DFT (PBEsol) gives the (100) surface of LaFeSi (P4/nmm) (12.1 Å film) (remark: doubtful) a surface energy of 1.57 J/m².